Simulation summary

MoH2(EtCp)2 adsorbed on Mo(110) precovered with 9.1 CO per nm², cell cross-section 1.75 nm^2 / RPBE//rev-vdW-DF2 (remark: the same calculation in rev-vdW-DF2 missed its lab check on clean surfaces; an adsorbate's ring lies on the surface, and has nearly left its metal; an adsorbed state may be short-lived; it may split as it lands) / weakening of adsorption relative to the clean surface (positive if weaker) 3.50 eV
Al(N(CH3)2)3 adsorbed on Al/Ni-terminated NiAl(110) precovered with 3.0 (Cp) per nm², cell cross-section 1.64 nm^2 / rev-vdW-DF2 (remark: this method missed its lab check on clean surfaces; it binds differently on the clean surface) / weakening of adsorption relative to the clean surface (positive if weaker) 1.75 eV
SiHCl2/iPr-dad-covered CoSi2(111) (Si-terminated, 0.7 iPr-dad/nm²), 1.49 nm² cell, iPr-dad: 1,4-diisopropyl-1,4-diazabutadiene / r²SCAN+rVV10//rev-vdW-DF2 (remark: the same calculation in rev-vdW-DF2 missed its lab check on clean surfaces; the clean surface's cell may differ in width) / weakening of adsorption relative to the clean surface (positive if weaker) -0.26 eV
Al(CH3)3 adsorbed on Al-terminated Al3Ta(110) precovered with 8.6 CH3 per nm², 1.4 nm² cell / rev-vdW-DF2 (remark: this method missed its lab check on clean surfaces; an adsorbed state may be short-lived; it may split as it lands; the layer has a lower arrangement that the search missed; it binds differently on the clean surface) / weakening of adsorption relative to the clean surface (positive if weaker) 0.68 eV